Computed values

a free-standing (001) film of 6 cation layers cut from β (C2/m) Ga2O3, indexed on a 12.2 × 3.0 × 5.8 Å cell, 2×1 cell, with 2 H2O taken up on each face per 37 Å² cell by r2SCAN+rVV10 (remark: not checked against measurements) → energy relative to the bulk β (C2/m) phase and free H2O at 0 K -21.7 meV per cation